Computed values

Crystal, Symmetry, Theory, Calculated least direct gap with spin-orbit coupling [eV]
CsRb2YI6, R3, r2SCAN+rVV10, 3.73
Bi6HfO8(PO4)2, "C2, No. 5", DFT (r2SCAN), 3.10
ReAlGe, I4mm, DFT (r2SCAN), 0.49
K2U2MoO10, P21/c, DFT (r2SCAN), 1.62
Ag3SbTe3, R3c, r2SCAN+rVV10, 1.00
BaLaCuTe3, "Pnma, No. 62", r2SCAN+rVV10, 0.82
Tl2HgF8, C2/m, DFT (r2SCAN), 1.43
K5BiO5, "C2, No. 5", DFT (r2SCAN), 1.72
Tl3La3HfSe8, R-3m, r2SCAN+rVV10, 1.20
KLiPa2S6, "R3, No. 146", r2SCAN+rVV10, 1.58
C20H30Cl2O2P2Pt, "P-1, No. 2", r2SCAN+rVV10, 3.08
C14H18I2N2, P21/c, r2SCAN+rVV10, 1.08
C2H7I3N2O2, "P21/c, No. 14", r2SCAN+rVV10, 1.42
SrMg3SnN4, "I41/a, No. 88", DFT (r2SCAN), 1.97
cubic potassium hexabromotellurate, -, r2SCAN+rVV10, 2.21
Zn2SnCl6, "C2/c, No. 15", r2SCAN+rVV10, 3.30
K3SbS4, I-43m, r2SCAN+rVV10, 2.66
K3LiTe2, "Ibam, No. 72", r2SCAN+rVV10, 2.26
Ba6BiAs2P, "P21/c, No. 14", r2SCAN+rVV10, 0.78
SrLuCuTeSe2, "Cmcm, No. 63", r2SCAN+rVV10, 1.06
Mg2AuInS4, "I-42m, No. 121", DFT (r2SCAN), 1.44
Tl2Cd3Br8, "C2/m, No. 12", r2SCAN+rVV10, 3.21
CsSbTe2, P21/c, r2SCAN+rVV10, 1.08
Sr4Ta2O9, "P-3c1, No. 165", DFT (r2SCAN), 4.71